{"formula": "cubic NiRhAl2", "sg": "Fm-3m, no. 225", "xc": "PET-OMat-S (machine-learned potential)", "remark": "without LO-TO splitting", "top zone-centre optical mode [1/cm]": 323}
{"formula": "triclinic C8H12S4", "sg": "P-1, no. 2", "case": "at 4.5 gigapascals", "xc": "r2SCAN+D3(BJ)", "remark": "doubtful: the cell isn't fully relaxed", "directional harmonic mean hole mass ⟨1/m_h*⟩⁻¹ [m₀]": 2.010}
{"formula": "monoclinic AgPd3Au2Sn8", "sg": "Pm, no. 6", "xc": "optB86b-vdW", "calculated E_gap [eV]": 0.00}
{"formula": "Co2NiGa", "sg": "P4/mmm", "case": "spins up-down-up-down", "xc": "PBEsol", "D(E) averaged from about 0.4 eV below to about 0.4 eV above E_F [states/eV per atom]": 1.513, "largest local spin magnetic moment μ_spin [μB]": 0.995}
{"formula": "cubic Fe3Sn", "sg": "Pm-3n, no. 223", "xc": "PET-OMat-S (machine-learned potential)", "remark": "without LO-TO splitting", "top zone-centre optical mode [1/cm]": 266}
{"formula": "Pb5S2SeTe2", "sg": "I4mm", "xc": "PBEsol", "mean atomic volume [A^3/atom]": 29.8}
{"formula": "monoclinic Cu2CdGeSeS3", "sg": "Cm, no. 8", "case": "ordered, space group Cm, 50% unlike pairs", "xc": "r2SCAN", "energy per atom referenced to the Cm-ordered phase with 67% unlike pairs [meV/atom]": 22.94}
{"formula": "rhombohedral Ga3AsTe3", "sg": "R3m, no. 160", "case": "at 1.5 gigapascals", "xc": "PET-OMAD-S (machine-learned potential)", "mean atomic volume [A^3/atom]": 25.1}
{"formula": "trigonal CoAu2AgIn", "sg": "P3m1, no. 156", "xc": "r2SCAN", "remark": "doubtful: it includes the strain energy of another functional's geometry", "E_f [eV atom⁻¹]": 0.14}
{"formula": "tetragonal Pb2CdNSb", "sg": "P4/mmm, no. 123", "xc": "OFR2", "mean atomic volume [A^3/atom]": 23.6}
{"formula": "hexagonal NiCo6Ge", "sg": "P-6m2, no. 187", "case": "ε_biax = +1.5% in the (0001) plane, all other strains zero", "xc": "HSE06", "D(E) averaged from about 0.2 eV below to about 0.2 eV above E_F [states/eV per atom]": 0.204, "spin polarization near the Fermi level [%]": -20.40, "largest local spin magnetic moment μ_spin [μB]": 2.042}
{"formula": "trigonal Ca3Cu2Cd2P4", "sg": "P-3m1, no. 164", "xc": "PBEsol", "E_f [eV atom⁻¹]": -0.74}
{"formula": "trigonal CsRbTeSe", "sg": "P3m1, no. 156", "xc": "rSCAN", "directional harmonic mean hole mass ⟨1/m_h*⟩⁻¹ [m₀]": 1.815}
{"formula": "2H-tungsten telluride", "case": "under uniaxial strain of +0.75% in the [11-20] direction", "xc": "r2SCAN+rVV10", "remark": "doubtful", "photon energy at which the absorption coefficient reaches 10 μm⁻¹ [eV]": 1.455}
{"formula": "orthorhombic Mo2CoB2", "sg": "Immm, no. 71", "xc": "LAK", "D(E) averaged from about 0.2 eV below to about 0.2 eV above E_F [states/eV per atom]": 0.524}
{"formula": "orthorhombic TiNi3", "sg": "Pmmn, no. 59", "case": "at 5 gigapascals", "xc": "LAK", "remark": "doubtful: the average over energy may be far from the value at the Fermi level itself, and can even change the other way", "D(E) averaged from about 0.2 eV below to about 0.2 eV above E_F [states/eV per atom]": 0.439}